Simulation summary

According to r2SCAN+rVV10, Sc-doped wurtzite AlN with Sc on 41.7% of cation sites ((0001) film at +3% biaxial strain, one quasi-random Al28Sc20N48 cell, lowest unconstrained path found for polarization reversal in 48 formula units) has a volume per cation site (at the transition state) of 22.99 Å³, a c/a ratio (at the transition state) of 1.342 and a computed band gap (at the transition state) of 1.99 eV.

According to r2SCAN+rVV10, the polar o-phase of ZrO₂ (Pca2₁) ((001) film at -2% biaxial strain, lowest unconstrained path found for polarization reversal in 32 formula units) has a volume per cation site (at the transition state) of 33.08 Å³ and a computed band gap (at the transition state) of 4.43 eV.

At the r2SCAN+rVV10 level, the polar Pca2₁ phase of Hf₀.₅Zr₀.₅O₂ with 6.25 cat.% Sc and F on 3.12% of anion sites (stress-free, one quasi-random Hf15Zr15Sc2O62F2 cell, uniform polarization reversal through the tetragonal structure) shows a volume per cation site (at the transition state) of 33.54 Å³ and a computed band gap (at the transition state) of 4.83 eV.

According to r2SCAN+rVV10, polar orthorhombic (Pca21) Hf0.5Zr0.5O2 with Al on 3.12% of the cation sites, Ga on 3.12% of the cation sites and compensating vacancies on 1.56% of the O sites (stress-free, one quasi-random Hf15Zr15AlGaO63 cell, uniform polarization reversal with the polar and spacer layers swapping roles) has a volume per cation site (at the transition state) of 33.38 Å³ and a computed band gap (at the transition state) of 4.13 eV.

According to r2SCAN+rVV10, P42/nmc tetragonal ZrO₂, Y on 6.25% of cation sites, compensating O vacancies on 1.56% of O sites (clamped to the polar phase's (111) plane at -2% biaxial strain, in its own lowest orientation, one quasi-random Zr30Y2O63 cell) has a volume per cation site of 33.49 Å³ and a mean in-plane stress (positive if tensile) of -3.2 GPa.

At the r2SCAN+rVV10 level, HfO₂:Ce (Pca2₁, Ce on 6.25% of cation sites) ((001) film at +1% biaxial strain, one quasi-random Hf30Ce2O64 cell) shows a volume per cation site of 34.07 Å³, a mean polar displacement of the anions from their fluorite sites of 0.271 Å and a mean in-plane stress (positive if tensile) of 4.5 GPa.

At the r2SCAN+rVV10 level, polar orthorhombic (space group No. 29) HfO₂ co-substituted with La (6.25% of cation sites) and Ce (3.12% of cation sites) plus compensating O-site vacancies (1.56% of O sites) (stress-free, one quasi-random Hf29La2CeO63 cell, uniform polarization reversal with oxygen crossing the cation planes, through Pbcm) shows a volume per cation site (at the transition state) of 33.36 Å³ and a computed band gap (at the transition state) of 2.07 eV.

According to r2SCAN+rVV10, polar orthorhombic (space group No. 29) Hf₀.₅Zr₀.₅O₂ co-substituted with Gd (12.5% of cation sites) and Ce (6.25% of cation sites) plus compensating O-site vacancies (3.12% of O sites) (stress-free, one quasi-random Hf13Zr13Gd4Ce2O62 cell, lowest unconstrained path found for polarization reversal in 32 formula units) (remark: the polar phase is strongly distorted; a more distorted form of the stress-free polar phase is lower; 4f levels left out) has a volume per cation site (at the transition state) of 35.12 Å³ and a computed band gap (at the transition state) of 2.39 eV.

At the r2SCAN+rVV10 level, Hf₀.₅Zr₀.₅O₂:Si (Pca2₁, Si on 3.12% of cation sites) (stress-free, one quasi-random Zr16Hf15SiO64 cell, uniform polarization reversal with oxygen crossing the cation planes, through Pbcm) shows a volume per cation site (at the transition state) of 32.49 Å³ and a computed band gap (at the transition state) of 4.52 eV.

According to r2SCAN+rVV10, AlN in the wurtzite structure ((0001) film at -1% biaxial strain) has a volume per cation site of 20.44 Å³, a c/a ratio of 1.627, a mean internal parameter u of 0.3790 and a mean in-plane stress (positive if tensile) of -5.1 GPa.

According to r2SCAN+rVV10, Dy-doped polar orthorhombic Hf₀.₅Zr₀.₅O₂ (Pca2₁) with Dy on 12.5% of cation sites and charge-compensating vacancies on 3.12% of O sites (stress-free, one quasi-random Hf14Zr14Dy4O62 cell, uniform polarization reversal with oxygen crossing the cation planes, through Pbcm) (remark: 4f levels left out) has a volume per cation site (at the transition state) of 33.75 Å³ and a computed band gap (at the transition state) of 3.70 eV.

At the r2SCAN+rVV10 level, HfO₂:(Al,Nb) in the polar Pca2₁ phase, on 6.25% and 6.25% of cation sites respectively (stress-free, one quasi-random Hf28Al2Nb2O64 cell) shows a volume per cation site of 32.72 Å³ and a mean polar displacement of the anions from their fluorite sites of 0.259 Å.

According to r2SCAN+rVV10, HfO₂:(Al,Nb) in the polar Pca2₁ phase, on 12.5% and 12.5% of cation sites respectively (stress-free, one quasi-random Hf24Al4Nb4O64 cell, lowest unconstrained path found for polarization reversal in 32 formula units) (remark: the saddle is unconfirmed) has a volume per cation site (at the transition state) of 33.03 Å³ and a computed band gap (at the transition state) of 3.75 eV.

According to r2SCAN+rVV10, Sc-doped wurtzite GaN with Sc on 16.7% of cation sites ((0001) film at 0% biaxial strain, one quasi-random Ga40Sc8N48 cell, lowest unconstrained path found for polarization reversal in 48 formula units) has a volume per cation site (at the transition state) of 23.94 Å³, a c/a ratio (at the transition state) of 1.633 and a computed band gap (at the transition state) of 2.44 eV.

At the r2SCAN+rVV10 level, ZrO₂:Ti (Pca2₁, Ti on 6.25% of cation sites) ((001) film at -3% biaxial strain, one quasi-random Zr30Ti2O64 cell, lowest unconstrained path found for polarization reversal in 32 formula units) shows a volume per cation site (at the transition state) of 32.29 Å³ and a computed band gap (at the transition state) of 3.47 eV.

According to r2SCAN+rVV10, zinc blende AlN co-doped with 33.3% Mg and 16.7% Ta on the cation sites (stress-free, one quasi-random Al24Mg16Ta8N48 cell) has a volume per cation site of 23.58 Å³.